Computed values

## BaCuSb [P-6m2, hexagonal]
r2SCAN results
calculated band gap: 0.0 eV

## K2Mg2Si2O7 [P-31m, trigonal], at 1.5 GPa
SCAN results
volume: 11 Å³ per atom

## K2MgGeO4 [I-4, tetragonal]
vdW-DF-C09 results
mean electron effective mass: 0.41 electron masses

## SnC2O4 [C2/c, monoclinic]
HSE06 results
calculated smallest direct gap: 3.821 eV

## TeOS [P21/m]
MACE-MPA-0+D3(BJ) (machine-learned potential) results
remark: doubtful: it relaxed to a cell whose proportions differ from the given one's by over 8%
highest zone-centre vibration of the computed cell: 532.8 cm⁻¹

## Bi2Pd [C2/m, monoclinic]
r²SCAN+D3(BJ)-ATM results
calculated band gap: 0.0 eV
experiment: Bi2Pd (phase not stated): band gap 0 eV (a metal, no gap)

## ordered RaSr0.5Ca0.5Br4 [C2/m, monoclinic], +2% uniaxial strain along [010]
r2SCAN results
longest distance from Sr to its first shell of neighbours: 3.318 Å

## K2SCl4IBr [I4, tetragonal]
SOGGA results
calculated smallest direct gap: 1.872 eV